CoNi12Ag3 (P4/mmm) was studied in PBEsol, where its incompressibility equals 200 GPa.
MgHg2Zn3S6 (Cm) was studied in LDA, where its calculated minimum vertical band gap equals 0.809 eV.